GGA-PBE predicts that MnFeB₈ (P2/m) (-1% uniaxial strain along [001]) has a magnetic moment of 0.05 μB per atom. HSE predicts that La₂RuAlO₆ (P4/mmm) has a magnetic moment of 0.10 μB per atom. GGA-PBE predicts that MnCoPt2 (Pmmm) has a magnetic moment of 0.00 μB per atom. GGA-PBEsol predicts that Cu₂MnSnSe₄ (Amm2) has a magnetic moment of 0.55 μB per atom. PBE+U predicts that GdTiB₃C (Pbam) has a magnetic moment of 0.00 μB per atom. HSEsol predicts that GdO₂ (Fm3̄m) (at 4 GPa) has a magnetic moment of 2.00 μB per atom. GGA-PBE gives CeCu₂Ge₂ (I4/mmm) (+0.75% biaxial strain in the (001) plane) a magnetic moment of 0.12 μB per atom. GGA-PBE gives NbNiC (Pmma) a magnetic moment of 0.00 μB per atom. r²SCAN gives Ni₄W₃MoO₁₆ (C2) a magnetic moment of 0.00 μB per atom. GGA-PBE gives LaNi₄Cu (P6̄m2) (+0.5% uniaxial strain along [0001]) (remark: doubtful) a magnetic moment of 0.10 μB per atom. GGA-PBE predicts that Cr8PdGe2Sb4 (I-42m) has a magnetic moment of 0.80 μB per atom. GGA-PBEsol predicts that Fe3Co2O5 (R-3m) (-1% uniaxial strain along [0001]) (remark: doubtful) has a magnetic moment of 1.79 μB per atom. AM05+U gives ErGa3 (Pm-3m) (at 15 GPa) a magnetic moment of 0.75 μB per atom. vdW-DF-cx predicts that TaTiN2 (Amm2) has a magnetic moment of 0.01 μB per atom. GGA-PBEsol gives La₂FeAlO₆ (P4/mmm) (at 20 GPa) a magnetic moment of 0.24 μB per atom. GGA-PBE gives MnFeSn (P6₃/mmc) a magnetic moment of 1.42 μB per atom. In experiments on unstrained YFe3 (R-3m), the saturation moment per atom is 1.25 μB. GGA-PBE predicts that YFe₃ (R3̄m) (-1.6% biaxial strain in the (0001) plane) has a magnetic moment of 1.33 μB per atom. HSE gives Mn₃S₂Te (P3m1) (on the lattice of Cd3S2Te) a magnetic moment of 2.50 μB per atom. GGA-PBEsol predicts that NaCuVN₂ (P4̄m2) has a magnetic moment of 0.15 μB per atom. GGA-PBEsol predicts that Cu₃Mn₃BiSb₂ (P3m1) has a magnetic moment of 1.44 μB per atom. Experiment gives Fe0.25Ni0.75 (Pm-3m) a saturation moment per atom of 1.22 μB (single crystal, 300 K, atomically ordered, volume magnetization). GGA-PBEsol predicts that Ni₃Fe (C2/m) has a magnetic moment of 1.11 μB per atom. r2SCAN+rVV10 gives FeCoB₂ (Pmn2₁) (+3% biaxial strain in the (001) plane) a magnetic moment of 0.32 μB per atom. PBE+U gives Na₂VMo₂O₈ (P1̄) a magnetic moment of 0.23 μB per atom. GGA-PBE predicts that HfZrCo₆B (P4mm) has a magnetic moment of 0.30 μB per atom. PBE+U gives LiCu3Cr2F12 (Cmmm) a magnetic moment of 0.22 μB per atom. r²SCAN gives GdInN₂ (R3̄m) (+3% biaxial strain in the (0001) plane) a magnetic moment of 1.75 μB per atom. PBE+U gives Na₂CrSiO₅ (Pmmn) a magnetic moment of 0.22 μB per atom. SCAN predicts that Tl₂CrMnCl₆ (P4/mmm) (-3% uniaxial strain along [100]) has a magnetic moment of 0.90 μB per atom. PBE+U predicts that Rb₂MgFe₃F₁₂ (C2/m) has a magnetic moment of 0.22 μB per atom. GGA-PBEsol predicts that HFeSe₂ (P1̄) has a magnetic moment of 0.00 μB per atom. LDA (VWN) gives VPtTe₄ (P2/m) a magnetic moment of 0.26 μB per atom. LAK predicts that Pb2FeNbO6 (Pmm2) (spins ferromagnetic) has a magnetic moment of 0.49 μB per atom.